1. bare wurtzite ZnO(10-10), reaction AlMe2* → AlMe* + Me* (further dissociation; following AlMe3 → AlMe2* + Me*; the grafted Al is bonded to two O and one Zn of the surface), 1.34 nm² cell: r2SCAN+rVV10 TS bond length of the Al–C bond that is cleaved 3.74 Å, lower bound on the magnitude of the imaginary frequency at the transition state 129 1/cm
2. bare Ag(111) surface, reaction AlMe3 → AlMe2* + Me* (dissociative adsorption), in-plane supercell area 1.15 nm²: r2SCAN+rVV10 TS bond length of the Al–C bond that is cleaved 3.17 Å, lower bound on the magnitude of the imaginary frequency at the transition state 45 1/cm